Simulation summary

CeRuSi3 (I4mm, no. 107) by DFT-r2SCAN → density of states within about 0.4 eV of the Fermi level 1.250 states/eV per atom
Mg4Ag3Ga (P4/mmm, no. 123), zinc replacing silver (site 2 of 2), substitution level 1/12 by optB88-vdW (remark: doubtful) → density of states within about 0.4 eV of the Fermi level 0.321 states/eV per atom
cubic strontium ferrate(IV), germanium replacing iron, x_Ge = 25% by r²SCAN+rVV10 → density of states within about 0.4 eV of the Fermi level 0.109 states/eV per atom, spin polarisation near the Fermi level 64.66 %, net spin moment of the cell 12 μB, largest spin moment on one atom 3.350 μB
FeCo2Ga (Fm-3m, no. 225), manganese replacing iron, substitution level 1/8 by DFT-PBEsol → density of states within about 0.4 eV of the Fermi level 0.471 states/eV per atom, spin polarisation near the Fermi level 6.43 %, largest spin moment on one atom 2.875 μB
1T-NbS2 (P-3m1), Se substituting for S, 1 in 18 by r²SCAN+D3(BJ) → density of states within about 0.4 eV of the Fermi level 0.517 states/eV per atom
LaCoZn (P31m, no. 157) by DFT-HSE06 → density of states within about 0.4 eV of the Fermi level 0.514 states/eV per atom
Ba3InO (R-3m), Zn substituting for In, 1 in 7 by r²SCAN+SOC (remark: doubtful: the average over energy may be far from the value at the Fermi level itself, and can even change the other way) → density of states within about 0.4 eV of the Fermi level 0.737 states/eV per atom
Y4AuCu2Zn (R-3m, no. 166), lithium replacing gold, substitution level 1/4 by DFT-r2SCAN → density of states within about 0.4 eV of the Fermi level 0.667 states/eV per atom